Na4Br3Cl (Pm-3m) was studied in DFT (LDA), where its atomic volume equals 23.7 Å³ per atom. Within PET-OMAD-S (machine-learned potential), Tl2CaBr4 (C2/m) is found to have an atomic volume of 33.1 Å³ per atom. Within DFT-r2SCAN, TiBiSe2 (P-6m2) is found to have an atomic volume of 24.6 Å³ per atom. Y4Sb2PBi (P4/mmm) was studied in DFT-r2SCAN, where its atomic volume equals 28.7 Å³ per atom. HfTi2ZrO (P4/mmm) was studied in DFT-PBEsol, where its atomic volume equals 15.8 Å³ per atom. Within DFT-r2SCAN, Co8Mn (I4/mmm) is found to have an atomic volume of 11.1 Å³ per atom. Within DFT-PBEsol, CsNa2H3 (Immm) is found to have an atomic volume of 19.1 Å³ per atom. SnY2S (I41/amd) was studied in DFT-r2SCAN, where its atomic volume equals 26.0 Å³ per atom.